First-principles data

Compound; Space group; Functional; Result
Th2Tl; I4/mcm; PBEsol + spin-orbit coupling; "root mean square Fermi speed 0.36 ×10⁶ m/s; coupling weighted logarithmic mean phonon energy 7.8 meV; coupling weighted root mean square phonon energy 8.7 meV; lambda times mean square phonon energy 31 meV²; phonon energy below which half of lambda lies 8.0 meV; highest phonon energy 17 meV"
Au1 Cu1 Sn1; I4/mmm, #139; r2SCAN; "root mean square Fermi speed 1.14 ×10⁶ m/s; coupling weighted logarithmic mean phonon energy 7.5 meV; coupling weighted root mean square phonon energy 10 meV; lambda times mean square phonon energy 48 meV²; phonon energy below which half of lambda lies 6.9 meV; highest phonon energy 24 meV"
SrPdGeN; P4/nmm; r2SCAN; "root mean square Fermi speed 0.58 ×10⁶ m/s; coupling weighted logarithmic mean phonon energy 21 meV; coupling weighted root mean square phonon energy 27 meV; lambda times mean square phonon energy 270 meV²; phonon energy below which half of lambda lies 22 meV; highest phonon energy 98 meV"
BaIrP; P213; PBEsol + spin-orbit coupling; "root mean square Fermi speed 0.33 ×10⁶ m/s; coupling weighted logarithmic mean phonon energy 16 meV; coupling weighted root mean square phonon energy 24 meV; lambda times mean square phonon energy 210 meV²; phonon energy below which half of lambda lies 15 meV; highest phonon energy 48 meV"
Ga3 Si1 Y2; Pmm2, #25; r2SCAN; "root mean square Fermi speed 0.65 ×10⁶ m/s; coupling weighted logarithmic mean phonon energy 11 meV; coupling weighted root mean square phonon energy 16 meV; lambda times mean square phonon energy 130 meV²; phonon energy below which half of lambda lies 10 meV; highest phonon energy 47 meV"
Ir1 Mg1 Tb4; F4̄3m, #216; r2SCAN; "root mean square Fermi speed 0.19 ×10⁶ m/s; coupling weighted logarithmic mean phonon energy 7.8 meV; coupling weighted root mean square phonon energy 10 meV; lambda times mean square phonon energy 56 meV²; phonon energy below which half of lambda lies 7.7 meV; highest phonon energy 34 meV"
Hf1 N3 Y2; P3̄m1, #164; PBEsol + spin-orbit coupling; "root mean square Fermi speed 0.88 ×10⁶ m/s; coupling weighted logarithmic mean phonon energy 36 meV; coupling weighted root mean square phonon energy 45 meV; lambda times mean square phonon energy 720 meV²; phonon energy below which half of lambda lies 51 meV; highest phonon energy 70 meV"
Zr₂InN MAX phase; -; r2SCAN; "root mean square Fermi speed 0.48 ×10⁶ m/s; coupling weighted logarithmic mean phonon energy 21 meV; coupling weighted root mean square phonon energy 30 meV; lambda times mean square phonon energy 370 meV²; phonon energy below which half of lambda lies 21 meV; highest phonon energy 64 meV"
Ru1 Y2; I4/mcm, #140; r2SCAN; "root mean square Fermi speed 0.43 ×10⁶ m/s; coupling weighted logarithmic mean phonon energy 10 meV; coupling weighted root mean square phonon energy 12 meV; lambda times mean square phonon energy 57 meV²; phonon energy below which half of lambda lies 11 meV; highest phonon energy 24 meV"
Ag1 In3 Rh2 Y3; P6̄2m, #189; r2SCAN; "root mean square Fermi speed 0.50 ×10⁶ m/s; coupling weighted logarithmic mean phonon energy 11 meV; coupling weighted root mean square phonon energy 13 meV; lambda times mean square phonon energy 74 meV²; phonon energy below which half of lambda lies 12 meV; highest phonon energy 23 meV"
Ag1 S1 Y2; Cmcm, #63; r2SCAN; "root mean square Fermi speed 0.45 ×10⁶ m/s; coupling weighted logarithmic mean phonon energy 11 meV; coupling weighted root mean square phonon energy 15 meV; lambda times mean square phonon energy 91 meV²; phonon energy below which half of lambda lies 13 meV; highest phonon energy 37 meV"
S1 Ti2; Pnnm, #58; PBEsol; "root mean square Fermi speed 0.20 ×10⁶ m/s; coupling weighted logarithmic mean phonon energy 26 meV; coupling weighted root mean square phonon energy 30 meV; lambda times mean square phonon energy 310 meV²; phonon energy below which half of lambda lies 27 meV; highest phonon energy 53 meV"
Ag1 Sn2 Zr1; P4/nmm, #129; r2SCAN; "root mean square Fermi speed 0.53 ×10⁶ m/s; coupling weighted logarithmic mean phonon energy 14 meV; coupling weighted root mean square phonon energy 16 meV; lambda times mean square phonon energy 110 meV²; phonon energy below which half of lambda lies 16 meV; highest phonon energy 23 meV"
Cu1 Sn2 Zr1; P4/nmm, #129; PBEsol + spin-orbit coupling; "root mean square Fermi speed 0.51 ×10⁶ m/s; coupling weighted logarithmic mean phonon energy 12 meV; coupling weighted root mean square phonon energy 15 meV; lambda times mean square phonon energy 110 meV²; phonon energy below which half of lambda lies 13 meV; highest phonon energy 27 meV"
Ge2 Hf3; P4/mbm, #127; PBEsol + spin-orbit coupling; "root mean square Fermi speed 0.34 ×10⁶ m/s; coupling weighted logarithmic mean phonon energy 14 meV; coupling weighted root mean square phonon energy 16 meV; lambda times mean square phonon energy 110 meV²; phonon energy below which half of lambda lies 14 meV; highest phonon energy 31 meV"
Al2 Ba3 Sn2; Immm, #71; PBEsol + spin-orbit coupling; "root mean square Fermi speed 0.37 ×10⁶ m/s; states of both spins at Fermi level 0.42 per eV per atom; electron phonon coupling lambda 0.32; transport electron phonon coupling 0.33; phonon energy below which half of the transport coupling lies 11 meV; phonon energy below which half of the resistivity at 77 K lies 9.8 meV"
Al1 Pd2 Sr2; Fdd2, #43; r2SCAN; "root mean square Fermi speed 0.30 ×10⁶ m/s; coupling weighted logarithmic mean phonon energy 12 meV; coupling weighted root mean square phonon energy 15 meV; lambda times mean square phonon energy 98 meV²; phonon energy below which half of lambda lies 11 meV; highest phonon energy 38 meV"
Ca4 Pt1 Zn3; Pmm2, #25; PBEsol + spin-orbit coupling; "root mean square Fermi speed 0.42 ×10⁶ m/s; coupling weighted logarithmic mean phonon energy 11 meV; coupling weighted root mean square phonon energy 14 meV; lambda times mean square phonon energy 71 meV²; phonon energy below which half of lambda lies 12 meV; highest phonon energy 26 meV"
YNiGe; Pnma; r2SCAN; "root mean square Fermi speed 0.40 ×10⁶ m/s; coupling weighted logarithmic mean phonon energy 15 meV; coupling weighted root mean square phonon energy 17 meV; lambda times mean square phonon energy 120 meV²; phonon energy below which half of lambda lies 15 meV; highest phonon energy 30 meV"
Ge3 Pt1 Sr1; I4mm, #107; PBEsol + spin-orbit coupling; "root mean square Fermi speed 0.74 ×10⁶ m/s; coupling weighted logarithmic mean phonon energy 14 meV; coupling weighted root mean square phonon energy 17 meV; lambda times mean square phonon energy 110 meV²; phonon energy below which half of lambda lies 14 meV; highest phonon energy 30 meV"
As4 Mg1 Rh6; P6̄m2, #187; r2SCAN; "root mean square Fermi speed 0.33 ×10⁶ m/s; coupling weighted logarithmic mean phonon energy 15 meV; coupling weighted root mean square phonon energy 17 meV; lambda times mean square phonon energy 140 meV²; phonon energy below which half of lambda lies 15 meV; highest phonon energy 36 meV"
Hf1 N2 Sc1; P4/mmm, #123; PBEsol + spin-orbit coupling; "root mean square Fermi speed 0.98 ×10⁶ m/s; coupling weighted logarithmic mean phonon energy 38 meV; coupling weighted root mean square phonon energy 48 meV; lambda times mean square phonon energy 900 meV²; phonon energy below which half of lambda lies 40 meV; highest phonon energy 75 meV"
CaLaSn2; Amm2; r2SCAN; "root mean square Fermi speed 0.32 ×10⁶ m/s; coupling weighted logarithmic mean phonon energy 12 meV; coupling weighted root mean square phonon energy 13 meV; lambda times mean square phonon energy 82 meV²; phonon energy below which half of lambda lies 12 meV; highest phonon energy 22 meV"
Pt2 Sn3; P6₃/mmc, #194; r2SCAN; "root mean square Fermi speed 0.94 ×10⁶ m/s; coupling weighted logarithmic mean phonon energy 8.4 meV; coupling weighted root mean square phonon energy 11 meV; lambda times mean square phonon energy 53 meV²; phonon energy below which half of lambda lies 8.2 meV; highest phonon energy 23 meV"